DFT results

Q: What does DFT-PBEsol give for Sr₂LaTaO₆ (space group R3̄) (remark: doubtful)?
A: The reciprocal of the direction-averaged inverse hole effective mass is 3.119 m₀.

Q: What does optB88-vdW give for Y₃Zr (space group Pmm2)?
A: The volume is 29.1 Å³ per atom.

Task: estimate the optB88-vdW result for BaHfAs₂ (space group P6₃/mmc) (remark: without LO-TO splitting).
Answer: highest Γ-point phonon frequency 196 cm-1

Q: What does DFT (LDA) give for Ir₅Au (space group P4/mmm)?
A: The D(E) averaged from about 0.2 eV below to about 0.2 eV above EF is 0.901 states/eV per atom.

Q: What does hybrid DFT (HSE06) give for Ti2GaSn (space group I-4m2)?
A: The formation enthalpy is -0.41 eV/atom.

Task: estimate the MACE-MPA-0 (machine-learned potential) result for RbCd₄P₂As (space group R3̄m) (under biaxial strain of +1% in the (0001) plane).
Answer: volume 27.0 Å³ per atom

Q: What does SCAN0 give for Cu₂MgIn₂Se₅ (space group Cm)?
A: The calculated energy gap is 1.67 eV.

Task: estimate the DFT (r2SCAN) result for LuTiNO₂ (space group I2₁2₁2₁).
Answer: CBM effective mass 0.77 m₀